We ran PBE on BaRuBi2 [I4/mmm] and found that its ρ_calc is 8.672 g/cm3, its average distance from each atom to its closest neighbor is 3.078 angstrom, its unit-cell parameter a is 4.634 angstrom, its cell length c is 23.41 angstrom and its average distance from the Ru site to its 4 nearest neighbors is 2.714 angstrom.